Computed values

1. Sc3ZnO (space group Pm-3m): r²SCAN unit-cell edge length a 4.346 angstrom, volumetric mass density 4.374 g/cc, mean NN distance 2.353 angstrom, mean separation ⟨d⟩ between zinc and its 12 closest neighbors 3.073 angstrom
2. InBP2 (space group R3m, no. 160): r²SCAN unit-cell edge length a 3.674 angstrom, cell parameter along the c axis 37.52 angstrom